Simulation summary

* Al(111)/Si-terminated X1 oxyorthosilicate-structured La2SiO5(010) stack: r2SCAN+rVV10 with HSE06 band edges Schottky barrier height for electrons 1.30 eV
* V2B3 on 3C-SiC(001): r2SCAN with HSE06 band edges (remark: this method failed its lab check) Schottky barrier height for electrons -0.32 eV, Schottky barrier height for holes 2.55 eV
* Im-3m W(111) on R-3m YOF(0001): r2SCAN+rVV10 with HSE06 band edges (remark: this method failed a lab check: a barrier's change between two metals on one substrate) Schottky barrier height for electrons 2.10 eV, Schottky barrier height for holes 4.56 eV
* amorphous B0.8Mg0.2O1.4 on 4H-SiC: r2SCAN with hybrid band edges (remark: a learned potential made the glass; this method failed a lab check: barrier for electrons) ΔEc (B0.8Mg0.2O1.4 relative to 4H-SiC) 2.285 eV
* amorphous Hf0.7Si0.3O2 on monolayer MoSe2: r2SCAN with hybrid band edges (remark: a learned potential made the glass; this method failed its lab check) ΔEc (Hf0.7Si0.3O2 relative to MoSe2) 1.999 eV, ΔEv (MoSe2 relative to Hf0.7Si0.3O2) 3.102 eV
* P63/mcm Hf5Al3N(10-10) on Fddd Sc2Te3(001): r2SCAN+rVV10 with HSE06 band edges (remark: this method failed a lab check: a barrier's change between two metals on one substrate) Schottky barrier height for electrons 0.12 eV, Schottky barrier height for holes 0.21 eV
* TiAl(101)/fluorite-structured BaF2(110) stack: r2SCAN+rVV10 with HSE06 band edges Schottky barrier height for electrons 2.30 eV
* TiSi(101) film on Si(001) substrate, Zr on the Ti site at the interface, 1.69×10¹⁴ per cm²: r2SCAN (remark: an idealized interface; this method failed its lab check) electron Schottky barrier height 0.43 eV, SBH for holes 0.35 eV
* CuZn deposited on ZnO(10-10): r2SCAN with HSE06 band edges (remark: this method failed its lab check) Schottky barrier height for electrons 0.03 eV, Schottky barrier height for holes 2.47 eV
* Ti2AlN deposited on Ge(111): r2SCAN with HSE06 band edges (remark: this method failed its lab check) Schottky barrier height for electrons 0.42 eV, Schottky barrier height for holes 0.23 eV
* Ir(111) on Li2O(111) (antifluorite structure): r2SCAN+rVV10 with HSE06 band edges Schottky barrier height for electrons 5.32 eV
* CoSb deposited on AlN(000-1): r2SCAN with HSE06 band edges (remark: this method failed its lab check) Schottky barrier height for electrons 2.69 eV, Schottky barrier height for holes 2.92 eV
* substitutional N on the Si site at the type-A CoSi2/Si(111) interface, 1.95×10¹⁴ per cm²: r2SCAN (remark: another sort of site lies lower; an idealized interface; this method failed its lab check) electron Schottky barrier height 0.36 eV, SBH for holes 0.41 eV
* Al0.9Ba0.1O1.05N0.26 on top of GaN: r2SCAN with hybrid band edges (remark: a learned potential made the glass; this method failed a lab check: barrier for electrons) ΔEc (Al0.9Ba0.1O1.05N0.26 relative to GaN) 2.415 eV
* Ta4AlC3(0001) on a BaPdS2(110) substrate: r2SCAN+rVV10 with HSE06 band edges (remark: this method failed a lab check: a barrier's change between two metals on one substrate) Schottky barrier height for electrons 0.35 eV, Schottky barrier height for holes 0.86 eV
* Nb6C5 deposited on ZnO(10-10): r2SCAN with HSE06 band edges (remark: this method failed its lab check) Schottky barrier height for electrons -0.16 eV, Schottky barrier height for holes 2.66 eV